Formula  Case  Theory  Remark  Infrared intensity (per cell, field normal to the surface) [km/mol]
(2×1)-reconstructed Si(100) surface with each dimer atom capped by a single H  band of the bend of CH bonded to two C (mixed with the C-C stretch of CH bonded to two C; bend of CH bonded to two C and Si; the 4th highest in wavenumber of 7 such; one mode per cell) at the reacting site after the step Si-H* + CoCp2 → Si-C5H5* + CoH(C5H5), cell area 1.2 nm²  rev-vdW-DF2  not checked against measurements; the product may have lower forms  2.3
hydroxylated (101) face of α-cristobalite SiO₂ with 4.9 OH nm⁻² present as single silanols  band of the bend of OH bonded to Hf and Si (mixed with the Si-O stretch of O bonded to Hf and Si; one mode per cell) at the reacting site before the step O-HfCl(OH)2* + H2O → O-Hf(OH)3* + HCl (earlier: HfCl4 binds at O-H and loses Cl as HCl, then H2O replaces the grafted group's Cl with OH, releasing HCl (twice)), cell area 1.6 nm²  rev-vdW-DF2  not checked against measurements  10